Np4SO3 [Pm-3m], tantalum on the neptunium site (next to 4 O and 2 S), 25% Ta by GGA-PBEsol -> total spin moment ms of the cell 10.69 μB, largest on-site spin moment 3.102 μB
monoclinic Na3ScF6, selenium on the fluorine site (site 1 of 3), 1 in 24 by vdW-DF2 -> total spin moment ms of the cell 1 μB, largest on-site spin moment 0.785 μB
γ-Ni2SiO4, beryllium on the nickel site, 25% Be by PBEsol+U -> total spin moment ms of the cell 6 μB, largest on-site spin moment 1.754 μB
Ag4TeO4S [P213], iodine on the sulfur site, 1 in 4 by r2SCAN meta-GGA -> total spin moment ms of the cell 1 μB, largest on-site spin moment 0.184 μB
CsLaPbF6 [P3], neutral hydrogen interstitial defect, 27-atom cell by DFT-LDA (remark: doubtful) -> total spin moment ms of the cell 0.000 μB, largest on-site spin moment 0.000 μB
anti-ReO3 Cu3N, manganese on the copper site, 1 in 24 by GGA-PBEsol (remark: doubtful: the moment doesn't fit the electron count, so bands are partly filled on this k-mesh) -> total spin moment ms of the cell 4.519 μB, largest on-site spin moment 3.254 μB
γ-GaSe [R3m], Zr substituting for Ga (site 1 of 2), 1 in 14 by rVV10 -> total spin moment ms of the cell 1 μB, largest on-site spin moment 0.416 μB
Rb2CaMgSb2 [P-4m2], neutral antisite rubidium on the calcium sublattice, 24-atom cell by r2SCAN+D4 -> total spin moment ms of the cell 1 μB, largest on-site spin moment 0.150 μB
SrY2O4 [I41/amd], potassium on the strontium site, 1 in 4 by GGA-PBEsol -> total spin moment ms of the cell 0.992 μB, largest on-site spin moment 0.141 μB
rhombohedral LaGaO3, cadmium on the gallium site, 1 in 6 by r2SCAN+D3(BJ)-ATM -> total spin moment ms of the cell 1 μB, largest on-site spin moment 0.132 μB
Rb2MoO2S2 [C2/c], V substituting for Mo, 1 in 4 by GGA-PBEsol -> total spin moment ms of the cell 1 μB, largest on-site spin moment 0.287 μB
BaLaNO [R3m], gadolinium on the lanthanum site, 1 in 7 by GGA-PBEsol -> total spin moment ms of the cell 7 μB, largest on-site spin moment 6.870 μB
ScIn3GaN5 [R3m], neutral indium vacancy (site 2 of 3), 30-atom cell by r2SCAN meta-GGA -> total spin moment ms of the cell 3 μB, largest on-site spin moment 0.760 μB
ordered Mg0.4Cd0.6Se [Cm], bismuth on the selenium site (site 1 of 5), 1 in 15 by GGA-PBEsol (remark: doubtful) -> total spin moment ms of the cell 0.224 μB, largest on-site spin moment 0.053 μB
zircon (ZrSiO4), lithium on the silicon site, 1 in 6 by r2SCAN meta-GGA -> total spin moment ms of the cell 3 μB, largest on-site spin moment 0.527 μB
SrCuBi [P63/mmc], cobalt on the copper site, 1 in 8 by vdW-DF (remark: doubtful: the moment doesn't fit the electron count, so bands are partly filled on this k-mesh) -> total spin moment ms of the cell 1.744 μB, largest on-site spin moment 1.496 μB
stannite Cu2HgSiTe4, lead on the mercury site, 1 in 4 by r2SCAN meta-GGA -> total spin moment ms of the cell 0.000 μB, largest on-site spin moment 0.000 μB
CrSeI [P21/m], sulfur on the selenium site, 1 in 8 by DFT-LDA -> total spin moment ms of the cell 24 μB, largest on-site spin moment 3.323 μB
SrAuBi [P63mc], neutral bismuth vacancy, 24-atom cell by HSE06 hybrid DFT (remark: doubtful) -> total spin moment ms of the cell 0.000 μB, largest on-site spin moment 0.000 μB
TiV2MoO10 [P4], neutral vanadium vacancy, 28-atom cell by TM -> total spin moment ms of the cell 1 μB
Cs2GeI4 [I4/mmm], neutral iodine vacancy (next to 2 Ge), 35-atom cell by r2SCAN meta-GGA (remark: doubtful: the moment doesn't fit the electron count, so bands are partly filled on this k-mesh) -> total spin moment ms of the cell 0.500 μB, largest on-site spin moment 0.096 μB
ordered ZnCl1.5Br0.5 [Pmm2], antimony on the zinc site (next to 2 Br and 2 Cl), 1 in 8 by r2SCAN+D3(BJ) -> total spin moment ms of the cell 1 μB, largest on-site spin moment 0.406 μB
NaBa2O6I [I4/mmm], fluorine on the oxygen site, 1 in 18 by GGA-PBEsol -> total spin moment ms of the cell 1 μB, largest on-site spin moment 0.150 μB
V2WMoTe8 [Pmm2], selenium on the tellurium site (next to 2 Mo and 1 V), 1 in 16 by HSE06 hybrid DFT (remark: doubtful: the k-mesh, or the interpolation on it, may be too coarse) -> total spin moment ms of the cell 3.744 μB, largest on-site spin moment 1.766 μB
Hf2ZrTiO8 [P-42m], neutral Hf vacancy, 24-atom cell by GGA-PBEsol -> total spin moment ms of the cell 4 μB, largest on-site spin moment 0.331 μB
kyanite (Al2SiO5) [P-1], Mn substituting for Al (site 4 of 4), 1 in 8 by r2SCAN meta-GGA -> total spin moment ms of the cell 4 μB, largest on-site spin moment 3.444 μB
CsRb2YI6 [R3], neutral Rb vacancy (site 1 of 2), 30-atom cell by TPSS (remark: doubtful: the moment doesn't fit the electron count, so bands are partly filled on this k-mesh) -> total spin moment ms of the cell 0.509 μB, largest on-site spin moment 0.072 μB
Hf2TiN2O3 [Amm2], neutral hafnium vacancy (site 2 of 3), 48-atom cell by r2SCAN meta-GGA (remark: doubtful: the moment doesn't fit the electron count, so bands are partly filled on this k-mesh) -> total spin moment ms of the cell 2.354 μB, largest on-site spin moment 0.390 μB
orthorhombic CuGeO3, sulfur on the oxygen site (3-fold site), 1 in 18 by N12 (remark: not the ground state; doubtful: the moment doesn't fit the electron count, so bands are partly filled on this k-mesh) -> total spin moment ms of the cell 3.188 μB, largest on-site spin moment 0.488 μB
Co4B6O13 [I-43m], nitrogen on the oxygen site (4-fold site), 1 in 26 by GGA-PBEsol (remark: not the ground state; doubtful: the moment doesn't fit the electron count, so bands are partly filled on this k-mesh) -> total spin moment ms of the cell 23.24 μB, largest on-site spin moment 2.456 μB
Cr3GaHfSe8 [R3m], neutral H interstitial, 26-atom cell by TM (remark: doubtful: the moment doesn't fit the electron count, so bands are partly filled on this k-mesh) -> total spin moment ms of the cell 18.03 μB, largest on-site spin moment 3.004 μB
FrCuCl3 [C2/c], neutral Fr vacancy, 30-atom cell by AM05+U (remark: doubtful: the moment doesn't fit the electron count, so bands are partly filled on this k-mesh) -> total spin moment ms of the cell 6.738 μB, largest on-site spin moment 0.591 μB